Computed values

[PBEsol on r2SCAN+rVV10 geometries] a shorted capacitor of wurtzite AlN (0001) between RuAl(110) electrodes, 8 cation planes thick, CsCl-type RuAl strained to fit the film, abrupt single-domain model, polarized from bottom to top, with one N moved from the film's outermost layer into the electrode at the bottom interface, one per 83 Å², neutral cell (remark: not checked against measurements; the electrode is strained by up to 6.2%): energy to move that N into the electrode = 1.91 eV